an isolated pair of neutral Sc and Cs atoms, lowest electronic state found, relative to the separate atoms by scalar-relativistic Hartree-Fock (remark: not checked against measurements) -> interaction energy (0.25 Å apart) 11606.2 eV, interaction energy (0.3 Å apart) 7472.0 eV, interaction energy (0.35 Å apart) 5054.4 eV, interaction energy (0.4 Å apart) 3568.1 eV, interaction energy (0.45 Å apart) 2608.7 eV, interaction energy (0.5 Å apart) 1937.8 eV
V_O–F complex near the a-SiO2/a-InGaZnO4 interface, distance from interface 2 into the amorphous InGaZnO4: 0.7 Å by r2SCAN meta-GGA (remark: one site in one model; not checked against measurements) -> binding energy (positive if bound) relative to a free F atom (charge +1 before and after) 7.31 eV
hydroxylated (-111) face of monoclinic-phase HfO2 bearing 2.3 terminal and 2.3 bridging OH groups per square nanometer, Hf atom (in C6H15HfN2; bonded to 2 N and C, and to 2 O of the surface) of the adsorbed product of the step O-Hf(NEtMe)3* → O-Hf(NEtMe)(NMeCHMe)* + HNEtMe (earlier: Hf(NEtMe)4 binds at O-H and loses NEtMe as HNEtMe), surface coverage 0.76 nm⁻² by r2SCAN ΔSCF on r2SCAN+rVV10 geometries (remark: not checked against measurements; the product may have lower forms; less sure for a transition metal in a compound) -> core-level Hf 4f7/2 binding-energy shift (relative to Hf bonded to 4 N in gaseous Hf(NEtMe)4) 0.30 eV, initial-state part of the Hf 4f7/2 shift (relative to Hf bonded to 4 N in gaseous Hf(NEtMe)4) 1.17 eV, final-state (screening) part of the Hf 4f7/2 shift (relative to Hf bonded to 4 N in gaseous Hf(NEtMe)4) -0.87 eV
a 6-atom Au cluster on bare ZrN(100), unreacted with the surface by GGA-PBEsol (remark: the same calculation in r2SCAN+rVV10 missed its lab check; a larger cell may hold a lower, longer shape) -> energy of the heaped or upright form less the flat-lying form 0.98 eV
HCHO adsorbed on Rh(211) by RPBE//rev-vdW-DF2 (remark: the same calculation in rev-vdW-DF2 missed its lab check) -> adsorption energy (negative if bound) -0.83 eV, formation energy (against CH4(g), H2O(g) and H2(g)) 1.54 eV
the gas-phase dissociative electron attachment e⁻ + SiMe3Et → SiMe2Et⁻ + CH3 by r2SCAN-D4//ωB97X-D3(BJ) (remark: not checked against measurements) -> thermochemical threshold energy at 0 K 2.87 eV
CH2CHCHCO adsorbed on the Ru (0001) facet by rev-vdW-DF2 (remark: this method missed its lab check on binding energies) -> harmonic free energy of adsorption at 10 Pa (200 °C) -1.86 eV, harmonic free energy of adsorption at 10 Pa (300 °C) -1.56 eV, harmonic free energy of adsorption at 10 Pa (400 °C) -1.25 eV
subsurface interstitial H under the Si-terminated NiSi2(111) surface, the most weakly bound atom of an adsorbed layer of 9.8 H atoms/nm² (5 per cell), with the others left on the surface, most stable site 2.58 to 5.16 Å deep by rev-vdW-DF2 -> vibrational frequency of H in the fixed host (lowest of three modes) 207 cm⁻¹, vibrational frequency of H in the fixed host (middle of three modes) 1167 cm⁻¹, vibrational frequency of H in the fixed host (highest of three modes) 1484 cm⁻¹
non-crystalline In-Zn oxide of metal composition In:Zn = 5:1, In atom (bonded to 6 O; 3.23 Å from the defect) at interstitial H (charge -1; as H on metal; nearest metals In at 1.9 Å, In at 2.0 Å, In at 2.2 Å, In at 3.2 Å and Zn at 3.3 Å) by HSE06 on r2SCAN geometries (remark: such values missed their lab check, which had only other elements; a learned potential made the glass; usually not the lowest form at this charge) -> quadrupole coupling C_Q of ¹¹⁵In -346 MHz
amorphous In-Zn oxide (In:Zn = 1:3), Zn atom (bonded to 4 O; 2.74 Å from the defect) at interstitial H (charge -1; as H on metal; nearest metals Zn at 1.6 Å, Zn at 1.7 Å, In at 2.7 Å, Zn at 2.7 Å and In at 2.8 Å) by HSE06 on r2SCAN geometries (remark: such values missed their lab check; a learned potential made the glass; usually not the lowest form at this charge; the sign means little, as η is near 1) -> quadrupole coupling C_Q of ⁶⁷Zn 27.3 MHz
amorphous indium gallium oxide (In:Ga = 2:1 in atomic ratio) with interstitial oxygen, site geometry at q = 0: peroxide, O(1)–In 2.14, 2.15 Å, O(2)–In 2.27, 2.28, 2.63 Å by r2SCAN meta-GGA (remark: a learned potential made the glass; not checked against measurements, and a related check on crystals missed; a single hole may be bound too weakly; one site in one model; includes a lasting rearrangement of the glass; a lower form of another sort isn't counted) -> transition level below conduction band (0/-1) -0.04 eV, transition level above valence band (0/-1) 1.27 eV
gaseous Pd(O2CH)2, name: bis(formato)palladium by PBE0-D3(BJ)//ωB97X-D3(BJ) (remark: not checked against measurements) -> vertical ionization energy 9.97 eV, adiabatic ionization energy 9.89 eV, vertical electron affinity 1.27 eV, adiabatic electron affinity 2.43 eV, anion vertical detachment energy 3.55 eV
the transition state of the gas-phase ligand exchange Pt(acac)2 + BH3 → PtH(acac) + BH2OC(CH3)(CHC(CH3)(O)), singlet path; acac: acetylacetonate by ωB97X-D3(BJ) -> B-O distance (forming bond) 1.62 Å, B-O Mayer bond order (forming bond) 0.57
layered hexagonal (held flat) Zn0.67Mg0.33O with Y on 8.33% of the cation sites and compensating vacancies on 4.17% of the cation sites, stress-free, one quasi-random Zn26Mg16Y4O48 cell by r2SCAN meta-GGA (remark: the same calculation in HSE06 missed its lab check) -> computed band gap (counting any defect levels) 1.92 eV
amorphous Ta2O5 with 4.7 OH per nm², reaction C4H9S* + H2 → BuSH + H* at a full inhibitor layer of butanethiol (bound by BuSH + OH* → C4H9S* + H2O; 3.1 per nm²), 1.27 nm² cell, gas at 10 Pa by transition-state theory on HSE06-D3(BJ)//r2SCAN+rVV10 (remark: r2SCAN+rVV10 missed its lab check on layers' densities and losses; one patch of a glass that a learned potential made; the slab has a lower form) -> log10 of the net rate per site in s⁻¹, ignoring competing reactions (150 °C) -11.8, log10 of the net rate per site in s⁻¹, ignoring competing reactions (250 °C) -9.0, log10 of the net rate per site in s⁻¹, ignoring competing reactions (350 °C) -7.2, log10 of the net rate per site in s⁻¹, ignoring competing reactions (450 °C) -5.9
Si32C16O48H32 supercell representing OSG (SiCOH) with one CH2 bridge per three oxygen bridges, one CO2 molecule, at one cell's bottleneck, in a ring of 8 Si, 2 C and 6 O atoms, centred 1.58 Å from the nearest atom of the undisturbed glass, closest contact O to H 2.32 Å, at the transition state by r2SCAN+rVV10 (remark: the glass is a bond-switching model) -> Bader charge of the molecule -0.03 e, longest bond length in the molecule 1.172 Å, largest displacement of an atom of the glass 1.40 Å, strain energy of the glass 0.47 eV
amorphous InGaZnO4 (cooled at 3 K/ps), O atom (bonded to 2 In, 1 Ga and 1 Zn; 3.62 Å from the defect) at interstitial H (charge +1; as a hydroxyl; nearest metals Zn at 2.5 Å, In at 2.6 Å, Ga at 2.9 Å, Zn at 2.9 Å and Zn at 3.1 Å) by r2SCAN meta-GGA (remark: such values missed their lab check; a learned potential made the glass; includes a lasting rearrangement of the glass) -> quadrupole coupling C_Q of ¹⁷O 2.55 MHz, field-gradient asymmetry η 0.60
AlH3(NEtMe2) adsorbed on hydroxylated α-Al2O3(0001), with 15.3 bridging OH per nm², coverage 0.73 per nm², intact by r2SCAN+rVV10 (remark: not checked against measurements) -> adsorption energy (negative if bound) -1.15 eV
Hf in place of one Ru atom 2.2 Å below the Ru/Si-terminated CsCl-type RuSi(110) surface by RPBE on rescaled rev-vdW-DF2 geometries (remark: the same calculation in rev-vdW-DF2 missed its lab check on pure metals) -> substitution energy (Hf taken from solid Hf, Ru returned to solid Ru) 0.95 eV, segregation energy (from the like site 4.2 Å deep, negative if this site is favored) -0.72 eV
4H-SiC in P63mc, Cu on C's site, on the 2a site with 4 Si neighbours at a mean 1.89 Å by HSE06 hybrid DFT (remark: less sure for a partly filled d or f shell; a charge may not be stable; the host's gap may be too narrow; this method missed its lab check) -> transition level above valence band (+3/+2) 1.29 eV, transition level below conduction band (+3/+2) 1.85 eV, transition level above valence band (+2/+1) 1.30 eV, transition level below conduction band (+2/+1) 1.84 eV, transition level above valence band (-1/-2) 3.04 eV, transition level below conduction band (-1/-2) 0.10 eV
CoO(100) at zero adsorbate coverage, ligand transfer O* + SF4 → O-SF3* + F*, which hands F to a top Co atom (originally bonded to 5 O), 1.42 nm² slab cell by RPBE//r2SCAN+rVV10 (remark: not checked against measurements; a higher saddle may lie on the way; a surface atom is also pulled from its site) -> activation barrier (from the adsorbed state) 1.10 eV
ZrF + OH dissociation channel of the isolated ZrF(OH) molecule by CCSD(T)//ωB97X-D3(BJ) (remark: not checked against measurements; a ground state's spin is unsure) -> bond dissociation energy at 0 K 5.39 eV
non-crystalline In-Ga oxide of metal composition In:Ga = 1:1, O atom (neighbours Ga at 1.85 Å (which has 5 O), In at 2.09 Å (5 O), In at 2.18 Å (6 O); 3.73 Å from the defect) at an O vacancy (charge +1; the missing O was bonded to 3 In; nearest metals In at 2.0 Å, In at 2.1 Å, In at 2.5 Å, Ga at 3.4 Å and In at 3.4 Å) by r2SCAN meta-GGA (remark: a learned potential made the glass; this form is never the stable one in HSE06) -> net s spin on the atom (in its PAW sphere) 0.004 electrons, net p spin on the atom (in its PAW sphere) 0.043 electrons
pseudomorphic Pt on Au(111) by GGA-PBEsol (remark: the same calculation in r2SCAN+rVV10 missed its lab check on wetting; the program warned about an electronic state) -> binding energy per atom of the first monolayer against free atoms (positive if bound) 5.95 eV